1. In₃Ir₂MgCa₂ (Cm, No. 8): DFT-r2SCAN resistivity times mean free path along worst axis 67.1 ×10⁻¹⁶ Ω m²
2. Ag2TeSe3 (Cc): r²SCAN+rVV10 resistivity times mean free path along worst axis 972 ×10⁻¹⁶ Ω m²